crystal  symmetry  case  method  result
orthorhombic Ge1 Mo1 Si1  Cmcm, No. 63  [100], [010] shear strain component = +1.12%  PBEsol  DOS within ~0.2 eV of E_F 0.123 states/eV per atom; energy difference ΔE with respect to the unstrained lattice 0.973 meV per atom; shear component of the stress tensor 1.977 GPa
ZrMoN2  R-3m  -  PBEsol  DOS within ~0.2 eV of E_F 0.548 states/eV per atom; Fermi-surface average of v_F 4.755 10⁵ m/s
orthorhombic ordered In0.25Ga0.75P0.75Sb0.25  Pmm2, No. 25  uniaxial ε_[100] = +2.4%, ε_⊥ = 0  optB88-vdW  DOS within ~0.2 eV of E_F 0.014 states/eV per atom; energy difference ΔE with respect to the unstrained lattice 4.723 meV per atom; σ_uniaxial (tensile > 0) 2.483 GPa
WC-type MoN  P-6m2, No. 187  -  rev-vdW-DF2  DOS within ~0.2 eV of E_F 0.555 states/eV per atom; Fermi-surface average of v_F 6.195 10⁵ m/s; total energy with respect to the P63/mmc structure 87.80 meV per atom